{"compound": "OH-terminated amorphous HfO2 (6.7 OH nm⁻²)", "system": "reaction [C4H9S]* + HfCpCl3 → Cl* + [C4H9S]Hf(C5H5)Cl2 (HfCpCl3 = trichloro(cyclopentadienyl)hafnium) at a full inhibitor layer of butanethiol (bound by BuSH + OH* → C4H9S* + H2O; 3.3 per nm²), 1.19 nm² cell", "method": "rev-vdW-DF2//r2SCAN+rVV10", "remark": "not checked against measurements; one patch of a glass that a learned potential made", "reaction energy between isolated reactants and isolated products [eV]": 0.19}